Formula & Case & Theory & Remark & BE(Cl 2p3/2) + Φ(adsorbate-free surface) − BE(Cl 2p3/2, Cl bonded to W in WCl$_6$ gas) [eV] \\
\hline
Rh(111) (clean surface) & Cl atom (bonded to W, and to 2 Rh of the surface; one of 2 alike) of intact adsorbed WCl6, surface coverage 1.01 nm⁻² & RPBE ΔSCF on r2SCAN+rVV10 geometries & not checked against measurements; at best metastable, as a reacted form is lower & -1.50 \\